DFT results

AlPd7P2Te2 (space group #139) was studied in DFT-r2SCAN, where its mean Pd Bader volume equals 17.5 Å^3, its mean Al Bader volume equals 7.8 Å^3, its mean P Bader volume equals 16.6 Å^3 and its mean Te Bader volume equals 25.9 Å^3. Within r2SCAN+rVV10, As2Se2S (space group #160) is found to have a mean As Bader volume of 16.8 Å^3, a mean Se Bader volume of 25.6 Å^3 and a mean S Bader volume of 25.9 Å^3. Within DFT-r2SCAN, Zn3Pt2RhZr2Y (space group #38) is found to have a mean Y Bader volume of 14.3 Å^3, a mean Zr Bader volume of 14.2 Å^3, a mean Rh Bader volume of 21.0 Å^3, a mean Pt Bader volume of 25.6 Å^3 and a mean Zn Bader volume of 15.3 Å^3. Within DFT-r2SCAN, Ta2RuPt intermetallic (space group #12) is found to have a mean Ta Bader volume of 13.4 Å^3, a mean Ru Bader volume of 17.6 Å^3 and a mean Pt Bader volume of 19.8 Å^3. YAuAl intermetallic (space group #62) was studied in DFT-r2SCAN, where its mean Y Bader volume equals 15.8 Å^3, its mean Au Bader volume equals 34.7 Å^3 and its mean Al Bader volume equals 11.8 Å^3. Ba2Pd6ZnSn (space group C2/m) was studied in DFT-r2SCAN, where its mean Ba Bader volume equals 26.9 Å^3, its mean Pd Bader volume equals 22.6 Å^3, its mean Zn Bader volume equals 15.9 Å^3 and its mean Sn Bader volume equals 22.5 Å^3. CaMg3In7 intermetallic (space group #63) was studied in DFT-r2SCAN, where its mean Ca Bader volume equals 14.9 Å^3, its mean Mg Bader volume equals 8.8 Å^3 and its mean In Bader volume equals 33.3 Å^3. Ti4ZnInC2 (space group P-6m2) was studied in DFT-r2SCAN, where its mean Ti Bader volume equals 10.2 Å^3, its mean Zn Bader volume equals 22.1 Å^3, its mean In Bader volume equals 25.3 Å^3 and its mean C Bader volume equals 13.4 Å^3. Within DFT-r2SCAN, TiMn3 intermetallic (space group #12) is found to have a mean Ti Bader volume of 11.8 Å^3 and a mean Mn Bader volume of 15.1 Å^3. Within DFT-r2SCAN, lithium lanthanum neptunium oxide (Li2LaNpO6) (space group #148) is found to have a mean Li Bader volume of 3.1 Å^3, a mean La Bader volume of 19.8 Å^3, a mean Np Bader volume of 13.1 Å^3 and a mean O Bader volume of 16.1 Å^3. pyrite-type SiP2 (space group Pa-3) was studied in DFT-r2SCAN, where its mean Si Bader volume equals 8.1 Å^3 and its mean P Bader volume equals 19.4 Å^3. Within DFT-r2SCAN, ScCoSn3 (space group Cmmm) is found to have a mean Sc Bader volume of 14.0 Å^3, a mean Co Bader volume of 16.7 Å^3 and a mean Sn Bader volume of 26.6 Å^3. Within r2SCAN+rVV10, C15H15MnN5O4 (space group #2) is found to have a mean Mn Bader volume of 11.0 Å^3, a mean C Bader volume of 9.5 Å^3, a mean O Bader volume of 17.1 Å^3, a mean N Bader volume of 12.8 Å^3 and a mean H Bader volume of 5.7 Å^3. Y2Ni2Cu3 intermetallic (space group #12) was studied in DFT-r2SCAN, where its mean Y Bader volume equals 15.2 Å^3, its mean Ni Bader volume equals 16.2 Å^3 and its mean Cu Bader volume equals 16.5 Å^3. Within DFT-r2SCAN, lanthanum iridium silicide (La4IrSi3) (space group #25) is found to have a mean La Bader volume of 24.8 Å^3, a mean Ir Bader volume of 30.0 Å^3 and a mean Si Bader volume of 25.3 Å^3. MnPtZn4 intermetallic (space group #11) was studied in DFT-r2SCAN, where its mean Mn Bader volume equals 12.1 Å^3, its mean Pt Bader volume equals 20.7 Å^3 and its mean Zn Bader volume equals 12.8 Å^3. Within r2SCAN+rVV10, C14H17N3O4 (space group #2) is found to have a mean C Bader volume of 8.8 Å^3, a mean H Bader volume of 5.8 Å^3, a mean O Bader volume of 15.6 Å^3 and a mean N Bader volume of 14.8 Å^3. magnesium tungsten iridium boride (Mg2WIr5B2) (space group #127) was studied in DFT-r2SCAN, where its mean Mg Bader volume equals 5.2 Å^3, its mean W Bader volume equals 13.3 Å^3, its mean Ir Bader volume equals 19.5 Å^3 and its mean B Bader volume equals 6.3 Å^3. palladium aluminum selenide (Pd8AlSe2) (space group #12) was studied in DFT-r2SCAN, where its mean Pd Bader volume equals 16.7 Å^3, its mean Al Bader volume equals 6.0 Å^3 and its mean Se Bader volume equals 16.0 Å^3. Within DFT-r2SCAN, strontium aluminum germanide (Sr14Al8Ge3) (space group #148) is found to have a mean Sr Bader volume of 24.1 Å^3, a mean Al Bader volume of 41.8 Å^3 and a mean Ge Bader volume of 52.6 Å^3. Within DFT-r2SCAN, La4IrGe2 (space group C2/m) is found to have a mean La Bader volume of 25.1 Å^3, a mean Ir Bader volume of 32.4 Å^3 and a mean Ge Bader volume of 32.2 Å^3. Within DFT-r2SCAN, Fe5ZnAl6 intermetallic (space group #65) is found to have a mean Fe Bader volume of 16.6 Å^3, a mean Zn Bader volume of 15.1 Å^3 and a mean Al Bader volume of 9.6 Å^3. Within r2SCAN+rVV10, cesium bismuth indium iodide (CsBiIn2I6) (space group #146) is found to have a mean Cs Bader volume of 43.2 Å^3, a mean Bi Bader volume of 24.9 Å^3, a mean In Bader volume of 31.2 Å^3 and a mean I Bader volume of 53.7 Å^3. Within DFT-r2SCAN, strontium indium fluoride (SrInF5) (space group #15) is found to have a mean Sr Bader volume of 15.8 Å^3, a mean In Bader volume of 10.4 Å^3 and a mean F Bader volume of 12.6 Å^3. Within DFT-r2SCAN, triple perovskite Os2Ba3NaO9 is found to have a mean Na Bader volume of 7.0 Å^3, a mean Ba Bader volume of 22.9 Å^3, a mean Os Bader volume of 10.0 Å^3 and a mean O Bader volume of 13.3 Å^3. barium magnesium hydride (Ba4Mg3H14) (space group #189) was studied in DFT-r2SCAN, where its mean Ba Bader volume equals 26.7 Å^3, its mean Mg Bader volume equals 6.4 Å^3 and its mean H Bader volume equals 13.5 Å^3. lead manganese indium sulfide (PbMnIn4S8) (space group #160) was studied in DFT-r2SCAN, where its mean Pb Bader volume equals 27.6 Å^3, its mean Mn Bader volume equals 11.6 Å^3, its mean In Bader volume equals 17.1 Å^3 and its mean S Bader volume equals 28.5 Å^3. Mg6PtAg5 intermetallic (space group #65) was studied in DFT-r2SCAN, where its mean Mg Bader volume equals 6.0 Å^3, its mean Pt Bader volume equals 33.8 Å^3 and its mean Ag Bader volume equals 28.1 Å^3. Within r2SCAN+rVV10, GaCuGeTe4 (space group #82) is found to have a mean Cu Bader volume of 17.0 Å^3, a mean Ga Bader volume of 18.1 Å^3, a mean Ge Bader volume of 20.7 Å^3 and a mean Te Bader volume of 36.7 Å^3. Ag4Br2Cl2F (space group #12) was studied in r2SCAN+rVV10, where its mean Ag Bader volume equals 18.0 Å^3, its mean Br Bader volume equals 28.4 Å^3, its mean Cl Bader volume equals 26.3 Å^3 and its mean F Bader volume equals 12.4 Å^3. barium iron oxide (Ba2Fe6O11) (space group #58) was studied in r2SCAN+U, where its mean Ba Bader volume equals 25.0 Å^3, its mean Fe Bader volume equals 8.9 Å^3 and its mean O Bader volume equals 14.9 Å^3. Within r2SCAN+rVV10, silver platinum bromide (Ag2PtBr5) (space group #63) is found to have a mean Ag Bader volume of 20.2 Å^3, a mean Pt Bader volume of 17.4 Å^3 and a mean Br Bader volume of 31.4 Å^3.